## amorphous multicomponent oxide with In, Ga and Zn cations in a mole ratio of 2:1:1, Ga atom (neighbours O at 1.82, 1.84 and 1.90 Å; H at 1.60 Å; nearest metal Ga at 3.06 Å; 1.6 Å from the defect) at an O vacancy holding one H (charge -1; as H on metal; the missing O was bonded to 2 In and 1 Ga; nearest metals In at 2.0 Å, In at 2.1 Å, Ga at 2.1 Å, Zn at 2.7 Å and Zn at 3.2 Å)
r²SCAN ΔSCF results
remark: not checked against measurements; a learned potential made the glass; it may ionize in a larger cell; metals trap two of the electrons, and in HSE06 such forms are almost never as stable as charge +1; without the cell's charged background, about 0.2 eV higher per unit of positive charge
core-level Ga 2p binding-energy shift (relative to its element's mean in the defect-free film): -0.26 eV

## amorphous Ga-Zn oxide (Ga:Zn = 1:1), nearest metal to an H on metal at an O vacancy holding two H (charge 0)
r²SCAN ΔSCF results
remark: not checked against measurements; a learned potential made the glass; some sites include a lasting rearrangement of the glass
core-level Ga 2p binding-energy shift (relative to its element's mean in the defect-free film, mean over 9 sites where that is Ga): -0.01 eV
core-level Ga 2p binding-energy shift (relative to its element's mean in the defect-free film, lowest of 9 sites where that is Ga): -0.59 eV
core-level Ga 2p binding-energy shift (relative to its element's mean in the defect-free film, highest of 9 sites where that is Ga): 0.37 eV
scatter (1σ) of the core-level Ga 2p binding-energy shift (over 9 sites where that is Ga): 0.34 eV
core-level Ga 2p binding-energy shift (relative to its element's mean in the defect-free film, mean over the 6 sites where it's bonded to 3 O and 1 H): -0.13 eV
core-level Ga 2p binding-energy shift (relative to its element's mean in the defect-free film, mean over the 3 sites where it's bonded to 4 O and 1 H): 0.23 eV

## amorphous Ga-Zn-O with Ga:Zn = 5:1, Ga atom (neighbours O at 1.84, 1.86 and 1.89 Å; H at 1.58 Å; nearest metal Ga at 2.77 Å; 1.58 Å from the defect) at an O vacancy with one H 2.4 Å away (charge -1; as H on metal; the missing O was bonded to 2 Ga and 1 Zn; the metals nearest to the vacant site are Ga at 1.5 Å, Zn at 1.7 Å, Ga at 2.1 Å, Ga at 2.6 Å and Ga at 2.9 Å)
r²SCAN ΔSCF results
remark: not checked against measurements; a learned potential made the glass; metals trap two of the electrons; without the cell's charged background, about 0.2 eV higher per unit of positive charge
core-level Ga 2p binding-energy shift (relative to its element's mean in the defect-free film): -0.54 eV

## amorphous Ga-Zn-O with Ga:Zn = 1:2, Ga atom (neighbours O at 1.74, 1.76 and 1.79 Å; nearest metal Zn at 3.02 Å; 2.45 Å from the defect) at an O vacancy (charge +2; the missing O was bonded to 1 Ga and 2 Zn; nearest metals Zn at 2.4 Å, Ga at 2.4 Å, Zn at 3.0 Å, Zn at 3.2 Å and Zn at 3.5 Å)
LAK ΔSCF on r²SCAN geometries results
remark: not checked against measurements; a learned potential made the glass; without the cell's charged background, about 0.2 eV higher per unit of positive charge
core-level Ga 2p binding-energy shift (relative to its element's mean in the defect-free film): 0.67 eV

## amorphous In-Ga oxide (In:Ga = 1:2), Ga atom (neighbours O at 1.95, 1.97, 1.98 and 2.12 Å; H at 1.59 Å; nearest metal Ga at 3.02 Å; 1.59 Å from the defect) at an O vacancy holding two H (charge 0; as two H on metals; the missing O was bonded to 3 Ga; nearest metals Ga at 1.9 Å, Ga at 2.3 Å, Ga at 2.4 Å, Ga at 2.9 Å and Ga at 3.0 Å)
r²SCAN ΔSCF results
remark: not checked against measurements; a learned potential made the glass
core-level Ga 2p binding-energy shift (relative to its element's mean in the defect-free film): -0.13 eV

## amorphous multicomponent oxide with In, Ga and Zn cations in a mole ratio of 1:2:1, Ga atom (with a share of the trapped electrons; neighbours O at 1.93, 1.94, 1.97 and 2.06 Å; nearest metal In at 2.72 Å; 1.79 Å from the defect) at an O vacancy with one H 3.3 Å away (charge -1; as H on metal; the missing O was bonded to 2 Ga and 1 Zn; the metals nearest to the vacant site are In at 1.5 Å, Ga at 1.8 Å, Zn at 2.1 Å, In at 3.2 Å and Ga at 3.3 Å)
HSE06 ΔSCF on r²SCAN geometries results
remark: not checked against measurements; a learned potential made the glass; metals trap two of the electrons, and in HSE06 such forms are almost never as stable as charge +1; without the cell's charged background, about 0.2 eV higher per unit of positive charge
core-level Ga 2p binding-energy shift (relative to its element's mean in the defect-free film): -0.61 eV

## amorphous In-Ga-O with In:Ga = 1:5, Ga atom (neighbours O at 1.90, 1.94, 1.95, 2.17 and 2.33 Å; H at 1.58 Å; nearest metal Ga at 2.96 Å; 1.58 Å from the defect) at an O vacancy holding one H (charge -1; as H on metal; the missing O was bonded to 4 Ga; nearest metals Ga at 1.4 Å, Ga at 1.8 Å, Ga at 2.3 Å, Ga at 2.5 Å and Ga at 3.3 Å)
LAK ΔSCF on r²SCAN geometries results
remark: not checked against measurements; a learned potential made the glass; it may ionize in a larger cell; metals trap two of the electrons, and in HSE06 such forms are almost never as stable as charge +1; without the cell's charged background, about 0.2 eV higher per unit of positive charge
core-level Ga 2p binding-energy shift (relative to its element's mean in the defect-free film): -0.90 eV

## amorphous InGaZnO4 capped with amorphous SiO2 (model no. 2), Ga atom (bonded to 3 O at 1.82 to 1.89 Å and 1 N at 1.91 Å; bonded to the added N; 4.1 Å into the amorphous InGaZnO4 from the interface) at an O vacancy with added N (charge -1; 2.2 Å into the amorphous InGaZnO4 from the interface) in a stack
PBEsol ΔSCF on HSE06 geometries results
remark: atoms' shifts narrowly missed their lab check; one small model of the interface; includes a wider rearrangement of the stack
core-level Ga 2p binding-energy shift (relative to the mean line inside the amorphous InGaZnO4 without the defect): -0.43 eV
initial-state part of the Ga 2p shift (relative to the mean line inside the amorphous InGaZnO4 without the defect): -0.24 eV
final-state (screening) part of the Ga 2p shift (relative to the mean line inside the amorphous InGaZnO4 without the defect): -0.19 eV

## coherently strained Al0.25Ga0.75N on GaN(0001), Ga atom (bonded to 3 N at 1.88 Å and 1 H at 1.95 Å; bonded to the added H; 4.3 Å into the GaN from the interface at the Ga face (0001) of GaN) at interstitial H (charge +1; 2.4 Å into the GaN from the interface at the Ga face (0001) of GaN) in a stack
HSE06 ΔSCF results
remark: atoms' shifts narrowly missed their lab check; one small model of the interface; the alloy is an ordered stand-in
core-level Ga 2p binding-energy shift (relative to the mean line inside the GaN without the defect): 1.18 eV

## amorphous Al2O3 film on amorphous In3GaZn2O8, Ga atom (bonded to 4 O at 1.86 to 1.89 Å; 2.9 Å from the defect's centre; 1.2 Å into the amorphous In3GaZn2O8 from the interface) at an O vacancy (charge +2; 1.1 Å into the amorphous In3GaZn2O8 from the interface) in a stack
PBEsol ΔSCF on HSE06 geometries results
remark: atoms' shifts narrowly missed their lab check; one small model of the interface; includes a wider rearrangement of the stack
core-level Ga 2p binding-energy shift (relative to the mean line inside the amorphous In3GaZn2O8 without the defect): 0.86 eV
initial-state part of the Ga 2p shift (relative to the mean line inside the amorphous In3GaZn2O8 without the defect): 0.75 eV
final-state (screening) part of the Ga 2p shift (relative to the mean line inside the amorphous In3GaZn2O8 without the defect): 0.11 eV

## amorphous Ga-Zn oxide (Ga:Zn = 2:1), Ga atom (neighbours O at 1.86, 1.90, 1.95 and 2.27 Å; H at 1.55 Å; nearest metal Ga at 2.86 Å; 1.55 Å from the defect) at an O vacancy holding one H (charge +1; as H on metal; the missing O was bonded to 2 Ga and 1 Zn; nearest metals Ga at 1.7 Å, Zn at 3.0 Å, Ga at 3.0 Å, Ga at 3.2 Å and Ga at 3.5 Å)
r²SCAN ΔSCF results
remark: not checked against measurements; a learned potential made the glass; includes a lasting rearrangement of the glass; without the cell's charged background, about 0.2 eV higher per unit of positive charge
core-level Ga 2p binding-energy shift (relative to its element's mean in the defect-free film): -0.21 eV

## amorphous multicomponent oxide with In, Ga and Zn cations in a mole ratio of 1:4:1, Ga atom (with a share of the trapped electrons; neighbours O at 1.92, 1.93, 2.11 and 2.11 Å; nearest metal Ga at 2.48 Å; 2.54 Å from the defect) at an O vacancy holding one H (charge -1; as H on metal; the missing O was bonded to 1 In and 3 Ga; nearest metals Ga at 1.8 Å, Ga at 2.0 Å, In at 2.5 Å, Ga at 2.5 Å and Ga at 3.1 Å)
LAK ΔSCF on r²SCAN geometries results
remark: not checked against measurements; a learned potential made the glass; metals trap two of the electrons, and in HSE06 such forms are almost never as stable as charge +1; without the cell's charged background, about 0.2 eV higher per unit of positive charge
core-level Ga 2p binding-energy shift (relative to its element's mean in the defect-free film): -0.65 eV

## gallium(III) arsenide, As_{Ga}-S_{As} pair, charge +1, atom: Ga with 1 S at 2.36 Å and 3 As at 2.42 to 2.46 Å, 2.4 Å from the defect
r²SCAN ΔSCF results
remark: such values missed their lab check, which had only other elements; one k-point can split like atoms by about 0.3 eV
core-level Ga 2p binding-energy shift (relative to the perfect crystal): 0.45 eV
initial-state part of the Ga 2p shift (relative to the perfect crystal): 0.38 eV
final-state (screening) part of the Ga 2p shift (relative to the perfect crystal): 0.07 eV

## diamond-cubic Ge in Fd-3m, Ga on Ge's site next to a vacancy of Ge, at the measured lattice, charge -1, atom: Ga with 3 Ge at 2.42 Å, part of the defect
PBEsol ΔSCF on r²SCAN geometries results
remark: such values missed their lab check, which had only other elements; the ground state's spin is unsure; one k-point can split like atoms by about 0.3 eV; less sure, as charge may have moved towards the hole
core-level Ga 2p binding-energy shift (relative to Ga on Ge's site at charge -1): 0.36 eV

## amorphous multicomponent oxide with In, Ga and Zn cations in a mole ratio of 1:3:2, Ga atom (with a share of the trapped electrons; neighbours O at 1.87, 1.92 and 1.93 Å; nearest metal Ga at 2.50 Å; 1.6 Å from the defect) at an O vacancy with one H 2.2 Å away (charge -1; as H on metal; the missing O was bonded to 3 Ga; the metals nearest to the vacant site are Ga at 1.6 Å, Ga at 1.6 Å, Ga at 2.5 Å, Ga at 3.2 Å and Ga at 3.3 Å)
HSE06 ΔSCF on r²SCAN geometries results
remark: not checked against measurements; a learned potential made the glass; metals trap two of the electrons, and in HSE06 such forms are almost never as stable as charge +1; without the cell's charged background, about 0.2 eV higher per unit of positive charge
core-level Ga 2p binding-energy shift (relative to its element's mean in the defect-free film): 0.05 eV

## amorphous In-Ga oxide (In:Ga = 1:1), nearest metal to an H on metal at an O vacancy holding one H (charge +1)
HSE06 ΔSCF on r²SCAN geometries results
remark: not checked against measurements; a learned potential made the glass; without the cell's charged background, about 0.2 eV higher per unit of positive charge; some sites include a lasting rearrangement of the glass
core-level Ga 2p binding-energy shift (relative to its element's mean in the defect-free film, mean over 17 sites where that is Ga): 0.17 eV
core-level Ga 2p binding-energy shift (relative to its element's mean in the defect-free film, lowest of 17 sites where that is Ga): -0.29 eV
core-level Ga 2p binding-energy shift (relative to its element's mean in the defect-free film, highest of 17 sites where that is Ga): 0.84 eV
core-level Ga 2p binding-energy shift (relative to its element's mean in the defect-free film, mean over the 10 sites where it's bonded to 3 O and 1 H): 0.19 eV
core-level Ga 2p binding-energy shift (relative to its element's mean in the defect-free film, mean over the 7 sites where it's bonded to 4 O and 1 H): 0.14 eV

## amorphous In-Ga-O with In:Ga = 2:1, Ga atom (neighbours O at 1.87, 1.91, 1.93, 2.09 and 2.10 Å; nearest metal Ga at 2.95 Å), melt-quench model no. 4, without defects
LAK ΔSCF on r²SCAN geometries results
remark: not checked against measurements; a learned potential made the glass
core-level Ga 2p binding-energy shift (relative to its element's mean in the defect-free film): 0.48 eV

## SiO2 on the polar faces of GaN, Ga atom (bonded to 3 N at 1.87 to 1.89 Å; 3.1 Å from the defect's centre; 1.1 Å into the GaN from the interface at the Ga face (0001) of GaN) at an O vacancy with added F (charge +1; 1.0 Å into the amorphous SiO2 from the interface at the Ga face (0001) of GaN) in a stack
HSE06 ΔSCF results
remark: atoms' shifts narrowly missed their lab check; one small model of the interface
core-level Ga 2p binding-energy shift (relative to the mean line inside the GaN without the defect): 1.50 eV

## amorphous In-Ga-Zn oxide (In:Ga:Zn = 2:3:1), nearest metal to an H on metal at interstitial H (charge -1)
r²SCAN ΔSCF results
remark: not checked against measurements; a learned potential made the glass; without the cell's charged background, about 0.2 eV higher per unit of positive charge; most sites include a lasting rearrangement of the glass; most sites probably have a lower form
core-level Ga 2p binding-energy shift (relative to its element's mean in the defect-free film, mean over 15 sites where that is Ga): -0.20 eV
core-level Ga 2p binding-energy shift (relative to its element's mean in the defect-free film, lowest of 15 sites where that is Ga): -0.85 eV
core-level Ga 2p binding-energy shift (relative to its element's mean in the defect-free film, highest of 15 sites where that is Ga): 0.08 eV
core-level Ga 2p binding-energy shift (relative to its element's mean in the defect-free film, mean over the 7 sites where it's bonded to 3 O and 1 H): -0.17 eV
core-level Ga 2p binding-energy shift (relative to its element's mean in the defect-free film, mean over the 6 sites where it's bonded to 4 O and 1 H): -0.12 eV

## Ga2O3 (amorphous), Ga atom (neighbours O at 1.86, 1.95, 1.97 and 2.09 Å; H at 1.65 Å; nearest metal Ga at 2.95 Å; 1.65 Å from the defect) at an O vacancy holding one H (charge +1; as H on metal; the missing O was bonded to 3 Ga; nearest metals Ga at 1.9 Å, Ga at 2.1 Å, Ga at 2.1 Å, Ga at 3.0 Å and Ga at 3.2 Å)
LAK ΔSCF on r²SCAN geometries results
remark: not checked against measurements; a learned potential made the glass; without the cell's charged background, about 0.2 eV higher per unit of positive charge
core-level Ga 2p binding-energy shift (relative to its element's mean in the defect-free film): -0.08 eV

## ordered Hf0.5Zr0.5O2 in Pc, #7, Ga_{Hf}-V_{O} pair, polar orthorhombic phase, Hf and Zr in alternate (001) planes, charge -3, on the O site with 2 Hf at 2.04 to 2.14 Å and 1 Zr at 2.17 Å, atom: Ga with 2 O at 1.99 to 2.05 Å, 1 Hf at 2.81 Å and 1 Zr at 2.90 Å, part of the defect
HSE06 ΔSCF on r²SCAN geometries results
remark: such values missed their lab check, which had only other elements
core-level Ga 2p binding-energy shift (relative to Ga on Hf's site at charge -1): -1.75 eV

## α-aluminium oxide in R-3c, #167, Ga_{Al}-Zr_{Al} pair, charge -1, atom: Ga with 3 O at 1.92 Å, part of the defect
PBEsol ΔSCF on r²SCAN geometries results
remark: such values missed their lab check, which had only other elements
core-level Ga 2p binding-energy shift (relative to Ga on Al's site at charge 0): -2.02 eV

## amorphous InGaZnO4 (cooled at 3 K/ps), Ga atom (with a share of the trapped electrons; neighbours O at 1.88, 1.93 and 1.94 Å; nearest metal Zn at 2.40 Å; 1.53 Å from the defect) at an O vacancy with one H 3.6 Å away (charge -1; as H on metal; the missing O was bonded to 2 In and 1 Zn; the metals nearest to the vacant site are Zn at 1.4 Å, Ga at 1.5 Å, In at 2.4 Å, Zn at 2.9 Å and Zn at 3.5 Å)
HSE06 ΔSCF on r²SCAN geometries results
remark: not checked against measurements; a learned potential made the glass; metals trap two of the electrons, and in HSE06 such forms are almost never as stable as charge +1; without the cell's charged background, about 0.2 eV higher per unit of positive charge
core-level Ga 2p binding-energy shift (relative to its element's mean in the defect-free film): -0.41 eV